Simulation summary

- beryllium acetylide (BeC₂) [P4₂/mnm, tetragonal]: DD-PBE0 calculated Eg 2.70 eV
- BHfRu₃ [Pm-3m, cubic]: LDA calculated Eg 0.00 eV